DFT results

Crystal & Space group & System & Theory & Remark & Result \\
\hline
tantalum disilicide (11$\bar{2}$1) surface & #181 & outer planes as cut: TaSi2/Si/TaSi/Si at depths of 0.0/0.3/0.4/1.8 Å & rev-vdW-DF2 & not checked against measurements & surface energy σ 2.77 J/m2 \\
CaAuBi & F-43m & r2SCAN structure & PBEsol + Boltzmann transport with a constant mean free path & not checked against measurements; without dispersion, so weakly bound layers or chains may lie too far apart & relative resistivity change in a transverse magnetic field (orbital effect, averaged over three axes, B times mean free path of 100 T nm) 3.9 %; relative resistivity change in a transverse magnetic field (orbital effect, averaged over three axes, B times mean free path of 1000 T nm) 160 %; orbital magnetoresistance with field parallel to current (average of three axes, B times mean free path = 100 T nm) 3.9 %; orbital magnetoresistance with field parallel to current (average of three axes, B times mean free path = 1000 T nm) 95 % \\
an O vacancy with added N near the interface of amorphous Al2O3 on amorphous InGaZn4O7 & - & 0.2 Å into the amorphous InGaZn4O7 from interface 2 & r²SCAN & one site in one model; not checked against measurements & binding energy of N relative to a free N atom (positive if bound), charge state +1 before and after binding 2.92 eV; binding energy of N relative to a free N atom (positive if bound), charge state 0 before and after binding 4.39 eV \\
low-density amorphous InGaZnO$_4$ (5.24 g/cm³) & - & Ga atom (neighbours O at 1.82, 1.85, 1.86 and 1.91 Å; nearest metal Ga at 2.76 Å; 1.93 Å from the defect) at an O vacancy (charge +2; the missing O was bonded to 1 In and 2 Ga; nearest metals Ga at 1.9 Å, Ga at 2.2 Å, In at 2.7 Å, Ga at 3.2 Å and Zn at 3.5 Å) & r2SCAN ΔSCF & not checked against measurements; a learned potential made the glass; without the cell's charged background, about 0.2 eV higher per unit of positive charge & Ga 2p core-level shift (CLS) from the mean Ga binding energy in the pristine film 0.85 eV \\